Compound, Space group, Case, Theory, Remark, Result, experiment
monoclinic Sr2Ir2Al3, "C2/m, no. 12", 193Ir Mössbauer effect, r²SCAN, -, quadrupole splitting (Ir) -4.39 mm/s; field gradient Vzz (Ir) -27.2 ×10²¹ V/m²; field gradient's asymmetry (Ir) 0.53, -
wurtzite zinc oxide, "P6_3mc, no. 186", r²SCAN-relaxed geometry, "G0W0 and the Wannier-Mott model, for the lowest exciton, which may be dark or indirect", with the binding by the Wannier–Mott model, theoretical optical gap 3.04 eV, band gap = 3.2 eV (bulk)
orthorhombic Y2IrAgGa4, "Amm2, no. 38", 193Ir Mössbauer effect, r²SCAN, -, quadrupole splitting (Ir) 1.98 mm/s; field gradient Vzz (Ir) 12.2 ×10²¹ V/m²; field gradient's asymmetry (Ir) 0.57, -
tetragonal BaIr4Sn6, "I-42m, no. 121", -, r²SCAN, -, field gradient Vzz (Ir) 9.01 ×10²¹ V/m²; field gradient's asymmetry (Ir) 0.39, -